First-principles data

monoclinic HgPbSe₂ (Cm, No. 8) by rev-vdW-DF2 -> conduction-band effective mass 0.73 m0
rhombohedral GaLaO₃, -0.75% uniaxial strain along [0001] by r2SCAN+D4 -> conduction-band effective mass 0.49 m0
triclinic In₂N₄ScY (P1̄, No. 2) by LDA -> conduction-band effective mass 0.13 m0
monoclinic ordered W₀.₅Mo₀.₅O₃ (P2₁, No. 4) by GGA-PBE (remark: doubtful) -> conduction-band effective mass 0.50 m0
buetschliite (C₂CaK₂O₆), +4.5% uniaxial strain along [1-100], other dimensions held by GLLB-SC -> conduction-band effective mass 1.57 m0
zinc blende GaP, +2% uniaxial strain along [110] by PBE+D3 (remark: doubtful) -> conduction-band effective mass 0.33 m0; vs experiment: GaP (F-43m): electron mass = 0.25 m_e (n-type, cyclotron mass, B along [100], pulsed-field cyclotron resonance)
sulvanite-type Cu₃Se₄Ta by LDA -> conduction-band effective mass 1.03 m0
Sc3InAl2N6 (Cm), +0.75% biaxial strain in the (001) plane by r2SCAN+D3(BJ) -> conduction-band effective mass 0.50 m0
monoclinic BrCu₃I₂ (Cm, No. 8), Cm order by GGA-PBE -> conduction-band effective mass 0.15 m0
monoclinic Ga₃O₆Sc (Cm, No. 8), at 4 GPa by optB88-vdW -> conduction-band effective mass 0.28 m0
trigonal ordered Ge₀.₂₅Si₀.₇₅O₂ (P3m1, No. 156) by r²SCAN -> conduction-band effective mass 0.59 m0
trigonal ordered In₀.₇₅Ga₀.₂₅Se₀.₇₅S₀.₂₅ (P3m1, No. 156), -1% biaxial strain in the (0001) plane by rVV10 (remark: doubtful: the gap is so narrow that the bands may be inverted) -> conduction-band effective mass 0.06 m0
Mo₂O₈Zr, freestanding sheet by GGA-PBE -> conduction-band effective mass 0.67 m0
pyrite-type SnO2 (Pa-3) by PBEsol+D3 -> conduction-band effective mass 0.09 m0; vs experiment: SnO2 (P42/mnm): electron mass = 0.3 m_e (density-of-states)
InGa3Al2N6 (Cm), -1% biaxial strain in the (001) plane by GGA-PBEsol -> conduction-band effective mass 0.20 m0
trigonal Al₂LaO₆Sc (P3̄m1, No. 164) by r²SCAN -> conduction-band effective mass 2.33 m0
ordered Sn₀.₅Ge₀.₅Bi₂Te₄, freestanding sheet, +2.4% biaxial strain in its plane by GGA-PBE -> conduction-band effective mass 0.10 m0
GaAl3As3Sb (Cm), +3% shear strain between [001] and [010] by LDA (remark: doubtful) -> conduction-band effective mass 0.31 m0
ferruccite (BF₄Na), +3.6% shear strain between [010] and [001] by r²SCAN -> conduction-band effective mass 0.63 m0
orthorhombic ordered Hf₀.₅Zr₀.₅O₂ (Pmmn, No. 59), +6.75% shear strain between [100] and [001] by GGA-PBEsol (remark: doubtful: the differences between the cells may be largely numerical noise or rounding) -> conduction-band effective mass 0.90 m0
monoclinic GeN₄Si₂ (Pm, No. 6), +1.6% uniaxial strain along [001] by GFN1-xTB (tight binding) -> conduction-band effective mass 0.93 m0
Hf3SnO8 (Amm2) by r²SCAN -> conduction-band effective mass 0.54 m0
Mo4SSeTe6 (Pm), +1.5% uniaxial strain along [010], other dimensions held by rev-vdW-DF2 -> conduction-band effective mass 0.61 m0
trigonal LiS₂Sb (P3m1, No. 156) by GGA-PBEsol -> conduction-band effective mass 0.85 m0
hexagonal C₂SiTi (P6₃mc, No. 186) by LDA -> conduction-band effective mass 0.36 m0
wurtzite-derived GeMgN₂, -0.75% biaxial strain in the (001) plane by TPSS -> conduction-band effective mass 0.23 m0
orthorhombic AlGaInN₃ (Imm2, No. 44) by GGA-PBEsol (remark: doubtful) -> conduction-band effective mass 0.26 m0
Al5P3As2 (I-4m2) by optB88-vdW (remark: doubtful) -> conduction-band effective mass 0.38 m0
orthorhombic ordered W₀.₇₅Mo₀.₂₅Se₂ (Imm2, No. 44), +0.5% biaxial strain in the (001) plane by GFN1-xTB (tight binding) (remark: doubtful) -> conduction-band effective mass 0.76 m0
ZrSi3O8 (P-4m2) by r²SCAN -> conduction-band effective mass 0.73 m0
WMoSe4 (P-6m2) by SCAN -> conduction-band effective mass 0.55 m0
orthorhombic ordered TiSi₀.₅Ge₀.₅O₄ (Immm, No. 71), +1% biaxial strain in the (001) plane by GGA-PBEsol -> conduction-band effective mass 0.63 m0